Simulation summary

KVTeO5 in P-1 by r2SCAN meta-GGA → energy gain on self-trapping of an excess electron 1.16 eV, energy of the self-trapped electron level below the conduction band edge 2.42 eV, V-centered electron polaron level depth 2.42 eV
Na2MoO4 in Pnma by r2SCAN meta-GGA → energy gain on self-trapping of an excess electron 0.97 eV, energy of the self-trapped electron level below the conduction band edge 2.14 eV, Mo-centered electron polaron level depth 2.14 eV
MoO4Rb2 in P21/c by r2SCAN meta-GGA → energy gain on self-trapping of an excess electron 1.01 eV, energy of the self-trapped electron level below the conduction band edge 2.23 eV, Mo-centered electron polaron level depth 2.23 eV